- AgPdH3 in P6_3/mmc: hybrid DFT (HSE06) electronic DOS in a window of about ±0.2 eV centered on the Fermi energy 0.110 states/eV per atom
- MgZr2N in R-3m: DFT (PBEsol) electronic DOS in a window of about ±0.2 eV centered on the Fermi energy 0.778 states/eV per atom, average vF 2.879 10⁵ m/s, orientationally averaged unscreened plasma frequency 3.694 eV, ħω_p,ab 3.745 eV, ωp ∥ c 3.591 eV, direction-averaged ρλ 12.17 10⁻¹⁶ Ω m²
- ZrAuSn2 in P4/mmm, in the unit cell of ZrAuGe2: DFT (PBEsol) electronic DOS in a window of about ±0.2 eV centered on the Fermi energy 0.473 states/eV per atom
- 1T-vanadium(IV) sulfide, strained +3.38% in shear between [11-20] and [0001]: optB86b-vdW electronic DOS in a window of about ±0.2 eV centered on the Fermi energy 0.622 states/eV per atom, average vF 2.892 10⁵ m/s, near-EF spin polarization 6.44 %, largest atomic spin magnetic moment 0.555 μB
- Co3Ni in Pm-3m, at 3 GPa: revTPSS electronic DOS in a window of about ±0.2 eV centered on the Fermi energy 0.999 states/eV per atom, average vF 3.124 10⁵ m/s, near-EF spin polarization -70.87 %, largest atomic spin magnetic moment 1.677 μB
- PdPt2Te3Se3 in R3: r2SCAN+rVV10+SOC electronic DOS in a window of about ±0.2 eV centered on the Fermi energy 0.373 states/eV per atom
- 1T-titanium(IV) telluride, +1% strain applied along the [1-100] axis: rVV10 electronic DOS in a window of about ±0.2 eV centered on the Fermi energy 0.525 states/eV per atom, average vF 3.624 10⁵ m/s, ΔE vs. the undeformed cell 0.480 meV atom⁻¹, uniaxial tensile stress (negative in compression) 0.608 GPa
- SrRu2Ge2 in I4/mmm: DFT (r2SCAN) electronic DOS in a window of about ±0.2 eV centered on the Fermi energy 0.397 states/eV per atom, orientationally averaged unscreened plasma frequency 2.826 eV, ħω_p,ab 2.887 eV, ωp ∥ c 2.699 eV, direction-averaged ρλ 26.95 10⁻¹⁶ Ω m², product of resistivity and electron mean free path in the ab plane 26.29 10⁻¹⁶ Ω m²